Simulation summary

[Cu(C3H3N2)2]⁻ in aqueous solution, linear, singlet, ligand bound by 2 ring N; ligand, in any protonation state: pyrazole; B3LYP-D4/C-PCM with 12 explicit outer waters; average distance from copper to the nitrogen donor in the ligand's ring: 1.881 Å; count of donated hydrogen bonds to outer-sphere water: 0.00; number of hydrogen bonds accepted from outer-sphere water molecules: 6
[Cu(C6H4NO2)(H2O)] in aqueous solution, T-shaped, singlet, ligand bound by 1 carboxyl O and 1 ring N; ligand, in any protonation state: picolinate; B3LYP-D4/C-PCM with 12 explicit outer waters; average distance from copper to the nitrogen donor in the ligand's ring: 1.938 Å; Cu–O(ligand carboxyl) bond distance (mean): 2.276 Å; average Cu–O distance to the coordinated water molecules: 1.933 Å; count of donated hydrogen bonds to outer-sphere water: 2; number of hydrogen bonds accepted from outer-sphere water molecules: 4
aqueous species Cu(C3H4N2)(H2O)3⁺, roughly seesaw, singlet, ligand bound by 1 ring N, protonated at ring N; ligand, in any protonation state: pyrazole; B3LYP-D4/C-PCM with 12 explicit outer waters; average distance from copper to the nitrogen donor in the ligand's ring: 1.969 Å; average Cu–O distance to the coordinated water molecules: 2.190 Å; count of donated hydrogen bonds to outer-sphere water: 7; number of hydrogen bonds accepted from outer-sphere water molecules: 3
Cu(C3H4N2)(H2O)4²⁺ (aq), square pyramidal, doublet, ligand bound by 1 ring N, protonated at ring N; ligand, in any protonation state: imidazole; B3LYP-D4/C-PCM with 12 explicit outer waters; average distance from copper to the nitrogen donor in the ligand's ring: 1.974 Å; average Cu–O distance to the coordinated water molecules: 2.096 Å; count of donated hydrogen bonds to outer-sphere water: 9; number of hydrogen bonds accepted from outer-sphere water molecules: 2
[Cu(CHN4)(H2O)2] in aqueous solution, T-shaped, singlet, ligand bound by 1 ring N; ligand, in any protonation state: tetrazolate; B3LYP-D4/C-PCM with 12 explicit outer waters; average distance from copper to the nitrogen donor in the ligand's ring: 1.918 Å; average Cu–O distance to the coordinated water molecules: 2.107 Å; count of donated hydrogen bonds to outer-sphere water: 4; number of hydrogen bonds accepted from outer-sphere water molecules: 6
aqueous species Cu(C3H4N2)2⁺, linear, singlet, ligand bound by 2 ring N, protonated at ring N ×2; ligand, in any protonation state: pyrazole; B3LYP-D4/C-PCM with 12 explicit outer waters; average distance from copper to the nitrogen donor in the ligand's ring: 1.892 Å; count of donated hydrogen bonds to outer-sphere water: 2; number of hydrogen bonds accepted from outer-sphere water molecules: 1
aqueous [Cu(C7H3NO4)(H2O)2]⁻, tetrahedral, singlet, ligand bound by 1 carboxyl O and 1 ring N; ligand, in any protonation state: dipicolinate; B3LYP-D4/C-PCM with 12 explicit outer waters; average distance from copper to the nitrogen donor in the ligand's ring: 1.993 Å; Cu–O(ligand carboxyl) bond distance (mean): 2.232 Å; average Cu–O distance to the coordinated water molecules: 2.143 Å; count of donated hydrogen bonds to outer-sphere water: 3; number of hydrogen bonds accepted from outer-sphere water molecules: 9